DFT results

Within PBEsol ΔSCF on r2SCAN+rVV10 geometries, a Cl atom (bonded to Si, and to Ru of the surface; one of 2 alike) of intact adsorbed Si2Cl6 on pristine Ru(0001) (adsorbed at an areal density of 0.99/nm²) (remark: its lab check passed, but had no case like this; at best metastable, as a reacted form is lower) is found to have a core-level Cl 2p3/2 binding energy (from the Fermi level, calibrated to one measured line) of 200.20 eV.
A Cl atom (in Cl2Sn; bonded to Sn, and to 2 Ni of the surface) of reacted SnCl4 (split into Cl2Sn (on Ni and Si) and 2 × Cl (on Si)) on clean NiSi(010) slab (Miller indices referred to the Pnma cell with b shortest) (adsorbed at an areal density of 0.89/nm²) was studied in r2SCAN ΔSCF on r2SCAN+rVV10 geometries (remark: its lab check passed, but had no case like this; the thin slab distorts; the surface is metastable, as it has a lower form; other products may be lower), where its core-level Cl 2p3/2 binding energy (from the Fermi level, calibrated to one measured line) equals 198.20 eV.
A Cl atom (bonded to Hf; one of 4 alike) of intact adsorbed HfCl4 on α-cristobalite SiO2(101) with 4.9 F per nm² (coverage 0.61 per nm²) was studied in HSE06 ΔSCF on r2SCAN+rVV10 geometries (remark: its lab check passed, but had no case like this), where its core-level Cl 2p3/2 binding energy (from the vacuum level of the adsorbate-free surface, calibrated to one measured line) equals 205.34 eV.
A Cl atom (bonded to Si; one of 3 alike) of intact adsorbed SiCl4 on bare alpha-Al$_2$O$_3$ (0001) (adsorbed at an areal density of 0.73/nm²) was studied in r2SCAN ΔSCF on r2SCAN+rVV10 geometries (remark: its lab check passed, but had no case like this; at best metastable, as a reacted form is lower), where its core-level Cl 2p3/2 binding energy (from the vacuum level of the adsorbate-free surface, calibrated to one measured line) equals 206.32 eV.
A Cl atom (bonded to 3 Mo of the surface; one of 2 alike) of reacted TiCl4 (split into Cl2Ti (on Mo and O) and 2 × Cl (on Mo)) on O-covered Mo(110) (0.50 ML, threefold sites, 2×1) (adsorbed at an areal density of 0.89/nm²) was studied in r2SCAN ΔSCF on r2SCAN+rVV10 geometries (remark: its lab check passed, but had no case like this; other products may be lower), where its core-level Cl 2p3/2 binding energy (from the Fermi level, calibrated to one measured line) equals 198.90 eV.
A Cl atom (bonded to Hf) of intact adsorbed HfCl4 on clean (001)-oriented C54 TiSi$_2$ surface (adsorbed at an areal density of 0.64/nm²) was studied in PBEsol ΔSCF on r2SCAN+rVV10 geometries (remark: its lab check passed, but had no case like this; the thin slab distorts; the surface is metastable, as it has a lower form; partly dissociated, with a bond stretched by over 18%), where its core-level Cl 2p3/2 binding energy (from the Fermi level, calibrated to one measured line) equals 198.48 eV.
A Cl atom (bonded to Al and 2 Ni of the surface) of reacted SiHCl3 (split into Cl2HSi (on Ni) and Cl (on Al and Ni)) on clean NiAl(110) (adsorbed at an areal density of 1.08/nm²) was studied in PBEsol ΔSCF on r2SCAN+rVV10 geometries (remark: its lab check passed, but had no case like this; other products may be lower), where its core-level Cl 2p3/2 binding energy (from the Fermi level, calibrated to one measured line) equals 198.96 eV.
A Cl atom (in Cl2Si; bonded to Si) of reacted Si2Cl6 (split into ClSi (on W), Cl2Si (on W) and 3 × Cl (on W)) on bare W(110) (coverage 0.88 per nm²) was studied in PBEsol ΔSCF on r2SCAN+rVV10 geometries (remark: its lab check passed, but had no case like this; other products may be lower), where its core-level Cl 2p3/2 binding energy (from the Fermi level, calibrated to one measured line) equals 198.91 eV.
Within r2SCAN ΔSCF on r2SCAN+rVV10 geometries, a Cl atom (bonded to Ga of the surface) of the adsorbed product of the step MoO2Cl2 → MoO2Cl* + Cl* on bare GaN(10-10) (coverage 1.01 per nm²) (remark: its lab check passed, but had no case like this; the product may have lower forms) is found to have a core-level Cl 2p3/2 binding energy (from the vacuum level of the adsorbate-free surface, calibrated to one measured line) of 203.08 eV.
A Cl atom (bonded to Si; one of 2 alike) of intact adsorbed SiCl2 on clean RuAl(110) (adsorbed at an areal density of 1.00/nm²) was studied in r2SCAN ΔSCF on r2SCAN+rVV10 geometries (remark: its lab check passed, but had no case like this; at best metastable, as a reacted form is lower), where its core-level Cl 2p3/2 binding energy (from the Fermi level, calibrated to one measured line) equals 198.43 eV.
A Cl atom (bonded to Hf; one of 2 alike) of intact adsorbed HfCl4 on monoclinic HfO$_2$ with a fluorinated (001) face carrying bridging fluorine at an areal density of 7.6 nm⁻² (adsorbed at an areal density of 0.95/nm²) was studied in r2SCAN ΔSCF on r2SCAN+rVV10 geometries (remark: its lab check passed, but had no case like this; one of several forms of this termination; the surface is metastable, as it has a lower form), where its core-level Cl 2p3/2 binding energy (from the vacuum level of the adsorbate-free surface, calibrated to one measured line) equals 204.25 eV.
Within r2SCAN ΔSCF on r2SCAN+rVV10 geometries, a Cl atom (in Cl3Mo; bonded to Mo) of the adsorbed product of the step MoCl4* → MoCl3* + Cl* (earlier: MoCl5 dissociates at its bond to Cl) on pristine Co(0001) (adsorbed at an areal density of 1.19/nm²) (remark: its lab check passed, but had no case like this; the product may have lower forms) is found to have a core-level Cl 2p3/2 binding energy (from the Fermi level, calibrated to one measured line) of 198.26 eV.
A Cl atom (in ClSi; bonded to Si) of reacted SiH3Cl (split into ClSi (on Ir and O), 2 × H (on Ir) and OH (with O from the slab, with no bond to the surface)) on Ir(111), with a quarter layer of O in fcc hollows (2×2) (coverage 0.98 per nm²) was studied in PBEsol ΔSCF on r2SCAN+rVV10 geometries (remark: its lab check passed, but had no case like this; other products may be lower), where its core-level Cl 2p3/2 binding energy (from the Fermi level, calibrated to one measured line) equals 198.76 eV.
A Cl atom (bonded to B) of intact adsorbed BCl3 on bare amorphous InGaZnO$_4$ substrate (adsorbed at an areal density of 0.86/nm²) was studied in PBEsol ΔSCF on r2SCAN+rVV10 geometries (remark: its lab check passed, but had no case like this; one small patch, and a learned potential made the glass; partly dissociated, with a bond stretched by over 18%; at best metastable, as a reacted form is lower), where its core-level Cl 2p3/2 binding energy (from the vacuum level of the adsorbate-free surface, calibrated to one measured line) equals 205.17 eV.
Within PBEsol ΔSCF on r2SCAN+rVV10 geometries, a surface Cl atom (bonded to Al of the adsorbate; 3.0 Å above the adsorbate-free surface's top heavy atom) beside reacted AlMe3 (split into C2H6AlCl (with Cl from the slab, with no bond to the surface) and CH3 (on Si)) on Si(111), with one Cl on each top Si atom (coverage 0.87 per nm²) (remark: its lab check passed, but had no case like this; other products may be lower) is found to have a core-level Cl 2p3/2 binding energy (from the vacuum level of the adsorbate-free surface, calibrated to one measured line) of 204.19 eV.
Within RPBE ΔSCF on r2SCAN+rVV10 geometries, a Cl atom (bonded to Al) of intact adsorbed AlCl3 on pristine Cu(111) (adsorbed at an areal density of 1.14/nm²) (remark: its lab check passed, but had no case like this) is found to have a core-level Cl 2p3/2 binding energy (from the Fermi level, calibrated to one measured line) of 198.47 eV.
A Cl atom (bonded to Si of the surface) of reacted AlMe2Cl (split into Al (on N), 2 × CH3 (on Si) and Cl (on Si)) on bare (0001) β-Si$_3$N$_4$ (adsorbed at an areal density of 0.67/nm²) was studied in r2SCAN ΔSCF on r2SCAN+rVV10 geometries (remark: its lab check passed, but had no case like this; the surface is metastable, as it has a lower form; other products may be lower), where its core-level Cl 2p3/2 binding energy (from the vacuum level of the adsorbate-free surface, calibrated to one measured line) equals 205.07 eV.
Within PBEsol ΔSCF on r2SCAN+rVV10 geometries, a Cl atom (bonded to Al) of intact adsorbed AlMeCl2 on bare Rh(111) (coverage 1.01 per nm²) (remark: its lab check passed, but had no case like this) is found to have a core-level Cl 2p3/2 binding energy (from the Fermi level, calibrated to one measured line) of 198.29 eV.
Within LAK ΔSCF on r2SCAN geometries, an added Cl atom (bonded to 2 W at 2.57 to 2.58 Å and 2 Hf at 2.74 to 2.96 Å; 2.1 Å into the monoclinic HfO2(010) from the electrode's outer plane) at Cl on O's site (2.1 Å into the monoclinic HfO2(010) from the electrode's outer plane) in a stack of monoclinic HfO$_2$(010) sandwiched between W(110) electrodes with 5.6 additional O atoms/nm² (remark: atoms' shifts narrowly missed their lab check; one small model of the interface; includes a wider rearrangement of the stack; atoms move off their sites; the oxide's binding energies are probably too high) is found to have a core-level Cl 2p3/2 binding energy (from the Fermi level, calibrated to one measured line) of 200.00 eV.
A Cl atom (bonded to Si, and to Ti of the surface; Cl-Si 2.47 Å, Cl-surface Ti 2.43 Å; one of 3 alike) of intact adsorbed Si2Cl6 on clean TiN(100) (adsorbed at an areal density of 0.86/nm²) was studied in PBEsol ΔSCF on r2SCAN+rVV10 geometries (remark: its lab check passed, but had no case like this; partly dissociated, with a bond stretched by over 18%), where its core-level Cl 2p3/2 binding energy (from the Fermi level, calibrated to one measured line) equals 198.48 eV.
Within HSE06 ΔSCF on r2SCAN+rVV10 geometries, a Cl atom (in Cl3Hf; bonded to Hf; Cl-Hf 2.36 Å) of the adsorbed product of the step O-H* + HfCl4 → O-HfCl3* + HCl on GaAs(110) with 1 ML of OH on Ga and 1 ML of H on As (1 ML = one per top-layer atom of that element) (adsorbed at an areal density of 0.74/nm²) (remark: its lab check passed, but had no case like this; the surface is metastable, as it has a lower form; the product may have lower forms) is found to have a core-level Cl 2p3/2 binding energy (from the vacuum level of the adsorbate-free surface, calibrated to one measured line) of 203.14 eV.